Computed values

formula, space group, system, theory, remark, result
ThCr2Si2-type Co2Si2Sr, -, -1% biaxial strain in the (001) plane, DFT (r2SCAN), -, "density of states within about 0.2 eV of the Fermi level 0.307 states/eV per atom; energy relative to the unstrained cell 2.313 meV/atom; mean in-plane stress, positive in tension -2.164 GPa"
MnV3P2, I4mm, -, DFT (LDA), -, density of states within about 0.2 eV of the Fermi level 0.860 states/eV per atom; spin polarisation near the Fermi level -10.79 %; largest spin moment on one atom 2.390 μB
Sc-Pd-Ni-Cu compound Sc4PdNi2Cu, "R-3m, no. 166", +0.5% biaxial strain in the (10-10) plane, DFT (PBEsol), -, "density of states within about 0.2 eV of the Fermi level 0.659 states/eV per atom; energy relative to the unstrained cell 0.478 meV/atom; mean in-plane stress, positive in tension 0.910 GPa"
NbReSSe3, "P3m1, no. 156", -, SOGGA, -, density of states within about 0.2 eV of the Fermi level 0.736 states/eV per atom; spin polarisation near the Fermi level 3.04 %; largest spin moment on one atom 0.126 μB
anti-CdCl2-type CY2, -, +0.8% biaxial strain in the (0001) plane, DFT (LDA), -, "density of states within about 0.2 eV of the Fermi level 0.950 states/eV per atom; mean Fermi velocity 2.286 10⁵ m/s; energy relative to the unstrained cell 1.739 meV/atom; mean in-plane stress, positive in tension 1.527 GPa"
Ta-Mo-Co compound Ta3Mo2Co, "P4/mmm, no. 123", -, DFT (PBEsol), -, density of states within about 0.2 eV of the Fermi level 0.852 states/eV per atom; shear modulus (Hill average) 71.61 GPa; Young's modulus (Hill average) 195.5 GPa; elastic constant C11 377.7 GPa; elastic constant C12 196.2 GPa; elastic constant C13 157.7 GPa
titanium selenide TiSe2, "P63mc, no. 186", -, rVV10, -, density of states within about 0.2 eV of the Fermi level 0.356 states/eV per atom
Nb-Al compound NbAl3, "P63/mmc, no. 194", -, vdW-DF3-opt2, -, density of states within about 0.2 eV of the Fermi level 0.540 states/eV per atom
strontium gold germanide Sr2Au3Ge, "R-3m, no. 166", -0.75% biaxial strain in the (0001) plane, WC, -, density of states within about 0.2 eV of the Fermi level 0.420 states/eV per atom
Ti-Ta-Cr compound TiTa2Cr, "P4/mmm, no. 123", -, DFT (PBEsol), -, density of states within about 0.2 eV of the Fermi level 1.513 states/eV per atom; mean Fermi velocity 3.454 10⁵ m/s; elastic constant C11 291.5 GPa; elastic constant C12 139.2 GPa; elastic constant C13 142.8 GPa; elastic constant C33 239.9 GPa
Nb5In, P4/mmm, +1.2% biaxial strain in the (001) plane, DFT (r2SCAN), -, "density of states within about 0.2 eV of the Fermi level 0.744 states/eV per atom; energy relative to the unstrained cell 4.104 meV/atom; mean in-plane stress, positive in tension 3.059 GPa"
Cr-Pd compound CrPd4, "I4/m, no. 87", -, DFT (PBEsol), not the ground state, density of states within about 0.2 eV of the Fermi level 1.290 states/eV per atom; spin polarisation near the Fermi level 57.99 %; shear modulus (Hill average) 62.74 GPa; Young's modulus (Hill average) 169.3 GPa; elastic constant C11 259.1 GPa; elastic constant C12 141.5 GPa
tantalum iridium germanide TaIrGe, "P-62m, no. 189", -, DFT (r2SCAN), -, density of states within about 0.2 eV of the Fermi level 0.751 states/eV per atom
Hf2S3Te, P3m1, -, OFR2, -, density of states within about 0.2 eV of the Fermi level 0.217 states/eV per atom
beryllium silver tin telluride BeAg2SnTe4, "I-42m, no. 121", -, DFT (r2SCAN), -, density of states within about 0.2 eV of the Fermi level 0.095 states/eV per atom
Ti2Ru2CN, Imm2, -, hybrid DFT (HSE06), -, density of states within about 0.2 eV of the Fermi level 0.455 states/eV per atom